DFT results

## gadolinium-doped HfO2 in the polar Pca2_1 phase, Gd on 6.25% of cation sites with compensating V_O on 1.56% of O sites, (111) layer under equibiaxial strain of -1%, one Hf30Gd2O63 special quasi-random cell, domain-wall-free switching through Pbcm with oxygen displaced across the cation layers
r²SCAN+rVV10 results
remark: this method missed its lab check; real films switch at far lower fields
intrinsic coercive field from the path's steepest slope (forward): 17.9 MV/cm
intrinsic coercive field from the path's steepest slope (backward): 17.4 MV/cm